DFT results

compound & symmetry & case & functional & remark & result \\
\hline
PbSiCSn & R3m & at 4.5 GPa & DFT (LDA) & - & volume 18.9 Å³ per atom \\
AuCs2SbCl6 & P4/mmm & - & r2SCAN+SOC & doubtful: it includes the strain energy of another functional's geometry & E_form -1.34 eV atom⁻¹ \\
TiSiO4 & F-43m & - & HSEsol & - & computed band gap 5.65 eV \\
SnZnAu2S4 & I-42m & - & DFT-PBEsol & - & computed band gap 0.00 eV \\